Computed values

At the PBEsol+D3(BJ) level, BAl2InN3P (Amm2) (remark: doubtful: it includes the strain energy of another functional's geometry) shows a mixing enthalpy with respect to Amm2 BAl3N3P and Amm2 BIn3N3P of -14.85 meV atom⁻¹.